First-principles data

RbNa2MnBr6 (space group P1) by r²SCAN+U+rVV10 -> energy above hull (E_hull) 99 meV per atom, D_calc 3.59 g cm⁻³
Gd2TeSe2 (space group Immm) by r²SCAN+rVV10 -> maximum spin moment within an atomic sphere 6.99 μB
Y3PdPt2In2Sn (space group Amm2) by DFT-r2SCAN -> E_form -1.09 eV per atom
Na5CaH7 (space group Cmcm) by DFT-r2SCAN -> electron occupation of the 1s subshell per hydrogen atom 1.6, mean energy of the filled hydrogen 1s states measured from the valence band edge -0.90 eV